Computed values

At the GGA-PBEsol level, Bi substituting for Ge (next to 1 Ge and 3 Sn) in SnGe3 (space group R3m) (1 in 21) shows a lattice constant a of 4.214 Å, a c lattice constant of 20.72 Å, an average bond length at the dopant site (4 nearest neighbors) of 2.822 Å and an atomic volume change ΔΩ/Ω_0 of 3.073 %.
According to PBE+D3(BJ), a P_Se center in 1T-TaSe2 (12.5% P-doped, under -2.25% (0001) epitaxial strain) has a lattice constant a of 3.361 Å, a c lattice constant of 6.107 Å, an average bond length at the dopant site (3 nearest neighbors) of 2.459 Å and an atomic volume change ΔΩ/Ω_0 of -1.923 %.
At the GGA-PBE level, an O_N center in Sr2NCl (space group R-3m) (1-in-7 replacement) shows a lattice constant a of 3.902 Å, a c lattice constant of 21.18 Å, an average bond length at the dopant site (6 nearest neighbors) of 2.661 Å and an atomic volume change ΔΩ/Ω_0 of -1.211 %.
According to GGA-PBE, a Cd_Al center in Ti2GaAl (space group Pmmm) (with 12.5% cadmium) has a lattice constant a of 2.832 Å, a b lattice parameter of 4.040 Å, a c lattice constant of 5.648 Å, an average bond length at the dopant site (12 nearest neighbors) of 2.887 Å and an atomic volume change ΔΩ/Ω_0 of 0.883 %.
At the rev-vdW-DF2 level, a Bi_Mo center in TiMoS4 (space group P-6m2) (1-in-4 replacement) shows a lattice constant a of 3.355 Å, a c lattice constant of 11.94 Å, an average bond length at the dopant site (6 nearest neighbors) of 2.664 Å and an atomic volume change ΔΩ/Ω_0 of 5.847 %.
At the GGA-PBEsol level, CoCuSi4 (space group R-3m) (+4.5% biaxial epitaxial strain on (0001), i.e. {111} referred to the cubic parent cell) shows a lattice constant a of 4.026 Å and a c lattice constant of 18.17 Å.
According to GGA-PBE, an In_Ge center in GeSi3C3Sn (space group P3m1) (1-in-4 replacement) has a lattice constant a of 3.338 Å, a c lattice constant of 11.90 Å, an average bond length at the dopant site (4 nearest neighbors) of 2.690 Å and an atomic volume change ΔΩ/Ω_0 of 0.186 %.
According to GGA-PBE, a Ta_Ti center in FeB-type TiSi (with 6.25% tantalum) has a lattice constant a of 6.530 Å, a b lattice parameter of 3.649 Å, a c lattice constant of 5.013 Å, an average bond length at the dopant site (7 nearest neighbors) of 2.653 Å and an atomic volume change ΔΩ/Ω_0 of 0.135 %.